First-principles data

compound	case	method	remark	¹³⁹La isotropic hyperfine coupling constant [MHz]	axial component T of the ¹³⁹La A-tensor (A∥ = a$_{iso}$ + 2T) [MHz]
A-type La$_2$O$_3$	substitutional nitrogen impurity at the oxygen site next to a substitutional germanium impurity at the lanthanum site, charge +1, spin 1/2, on the O site with 4 La at a mean 2.39 Å, about C1 symmetry, nucleus: La with 6 O at 2.36 to 2.69 Å and 1 N at 2.73 Å, 2.73 Å from the atom with the most spin	PBEsol on HSE06 geometries	this charge is never the stable one; the isotropic part lacks core polarization	24.1	16.1